Task: estimate the HSE result for C5H5NO3S [P2_1/c, monoclinic].
Answer: calculated least direct gap 4.28 eV and calculated band gap with spin-orbit coupling 4.26 eV

Q: What does HSE give for LiBiP2O7 [P2_1, monoclinic]?
A: The calculated least direct gap is 5.90 eV, the calculated band gap with spin-orbit coupling is 4.80 eV and the calculated least direct gap with spin-orbit coupling is 4.90 eV.